According to HSE06-D3(BJ)//r2SCAN+rVV10, the reaction O-Ta(NMe2)4* + H2 → O-TaH(NMe2)3* + HNMe2 (co-reactant's ligand exchange; following O-H* + Ta(NMe2)5 → O-Ta(NMe2)4* + HNMe2; the grafted Ta is bonded to one O of the surface) on α-cristobalite SiO2(101) with 4.9 single silanols per nm² (1.63 nm² cell) (remark: r2SCAN+rVV10 missed its lab check on barriers) has an activation barrier (from the adsorbed state) of 0.94 eV, a transition-state energy (relative to the separated reactants) of 0.87 eV, a reverse barrier (from the adsorbed products) of 1.12 eV and an overall barrier (largest rise from any state to a later one, desorption included) of 0.94 eV. At the HSE06-D3(BJ)//r2SCAN+rVV10 with a ωB97M-V cluster correction level, the etch step (*Si)SiCl3 + *Ge-Cl → *Si-*Ge + SiCl4(g), where the two that stay were already bonded before the step (SiCl4 leaving, with a neighbour's Cl; once the site has reacted with 2 HCl) on Si0.5Ge0.5(100)-2×1 with one Cl saturating the dangling bond of each dimer atom (at the Si that starts bonded to Cl at 2.04, Cl at 2.04, Cl at 2.04 and Si at 2.38 Å, whose 2.38 Å bond breaks, 1.22 nm² cell) (remark: r2SCAN+rVV10 missed its lab check on barriers; includes the strain of a crowded layer; one random arrangement of the alloy) shows an activation barrier of 1.49 eV. According to ωB97M-V//r2SCAN+rVV10, the ligand transfer F* + HBr → Br* + HF, which hands Br to a top Al atom (originally bonded to 4 F and 2 O) on amorphous AlOF (1.39 nm² cell) (remark: r2SCAN+rVV10 missed its lab check on barriers; a higher saddle may lie on the way; one site of one small amorphous model; the barrier may be largely the molecule's release from another site; the starting site has a lower form) has an activation barrier (from the adsorbed state) of 0.77 eV, a transition-state energy (relative to the separated reactants) of 0.23 eV, a reverse barrier (from the adsorbed products) of 0.07 eV and an overall barrier (largest rise from any state to a later one, desorption included) of 0.83 eV. At the rev-vdW-DF2//r2SCAN+rVV10 level, the etch step NF3(g) → 2 F (each on 1 Ti) + NF (on 1 O), with the surface's Ti-O parted (NF3 breaking its N-F bond) on bare rutile-phase TiO2(110) slab (1.15 nm² cell) (remark: not checked against measurements; sensitive to the slab's thickness) shows an activation barrier (from the adsorbed state) of 0.46 eV, a transition-state energy (relative to the separated reactants) of 0.13 eV, a reverse barrier of 3.77 eV and an overall barrier (largest rise from any state to a later one) of 0.46 eV. At the r2SCAN on r2SCAN+rVV10 geometries level, the reaction Al-O + NH3 → Al-NH2 + H-O of one molecule with one Al-O bond in amorphous-phase LaAlO3 (at one 1.78 Å bond picked for a low transition state, with the attacked Al bonded to 4 O, and the leaving O to 2 Al and 2 La at angles of 99°, 109° and 136° to the bond) (remark: barely checked against measurements; a learned potential made the glass; other bonds change too; probably about 0.2 eV too low, to judge by coupled cluster on molecules; the search is unsure in glasses with a metal) shows an activation barrier (from the molecule's lowest state beside the bond) of 0.32 eV. According to HSE06-D3(BJ)//r2SCAN+rVV10 with a ωB97M-V cluster correction, the reaction N-H* + B(OMe)3 → N-B(OMe)2* + MeOH (first ligand exchange) on (0001)-oriented beta-Si3N4 with surface concentrations of 6.0 NH2/nm2 and 6.0 NH/nm2 (1.50 nm² cell) (remark: r2SCAN+rVV10 missed its lab check on barriers) has an activation barrier (from the adsorbed state) of 1.28 eV, a transition-state energy (relative to the separated reactants) of 0.73 eV, a reverse barrier (from the adsorbed products) of 0.98 eV and an overall barrier (largest rise from any state to a later one, desorption included) of 1.28 eV. According to r2SCAN+rVV10, the etch step *Hf + *OH + HF(g) + NH3(g) → *Hf-F + H2O(g) + NH3(g) (HF turning OH into H2O, with NH3 as the proton's relay) on hydroxylated m-HfO2 (001) surface, bridging OH density 7.6 nm⁻² (1.06 nm² cell) (remark: not checked against measurements; a barrierless path may exist; a higher saddle may lie on the way; the saddle covers only a later part of the step) has an activation barrier (from the start of the path) of 0.39 eV and a transition-state energy (relative to the separated reactants) of -1.67 eV. At the r2SCAN+rVV10 level, the reaction H2O → OH* + H* (dissociative adsorption) on clean (111) surface of Pt (1.07 nm² cell) (remark: this method missed its lab check on barriers; its electronic state is in doubt) shows an activation barrier (from the adsorbed state) of 0.92 eV, a transition-state energy (relative to the separated reactants) of 0.41 eV, a reverse barrier of 0.24 eV and an overall barrier (largest rise from any state to a later one) of 0.92 eV. At the r2SCAN+rVV10 level, the reaction NH3(g) → NH2* + H* (dissociative adsorption) at the two atoms of one dimer (bare Si and bare Si) on otherwise H-covered 3C-SiC(001)-2×1 (1.52 nm² cell) (remark: this method missed its lab check on barriers) shows an activation barrier (from the adsorbed state) of 0.80 eV, a transition-state energy (relative to the separated reactants) of -0.98 eV and a reverse barrier of 2.52 eV. At the ωB97M-V//r2SCAN+rVV10 level, the reaction O-H* + Sn(NMe2)4 → O-Sn(NMe2)3* + HNMe2 (first ligand exchange) on Si(100)-(2×1), OH + H on every dimer, non-alternating (all OH on the same side of the dimer row) (1.18 nm² cell) (remark: r2SCAN+rVV10 missed its lab check on barriers; a lower path may exist) shows an activation barrier (from the adsorbed state) of 0.15 eV, a transition-state energy (relative to the separated reactants) of -1.05 eV, a reverse barrier (from the adsorbed products) of 0.80 eV and an overall barrier (largest rise from any state to a later one, desorption included) of 0.56 eV. At the r2SCAN+rVV10 level, the reaction Ga(CH3)3(g) → Ga(CH3)2* + CH3* (dissociative adsorption; Ga(CH3)2 goes to the As atom and CH3 to the Ga atom) at two bonded surface atoms (bare Ga and bare As) on clean GaAs(110), strained by −3.0% in its plane (1.27 nm² cell) (remark: this method missed its lab check on barriers; no saddle was found; the barrier from the intact adsorbed state is unknown) shows an activation barrier (from the start of the path) of 0.00 eV. According to rev-vdW-DF2//r2SCAN+rVV10, the etch step CHF3(g) → CHF2 (on 2 Ru) + F (on 1 Ru) (CHF3 breaking its C-F bond) on clean Ru(0001) slab (1.01 nm² cell) (remark: not checked against measurements; a lower path may exist; its electronic state is in doubt) has an activation barrier (from the adsorbed state) of 1.60 eV, a transition-state energy (relative to the separated reactants) of 1.46 eV, a reverse barrier of 2.00 eV and an overall barrier (largest rise from any state to a later one) of 1.60 eV.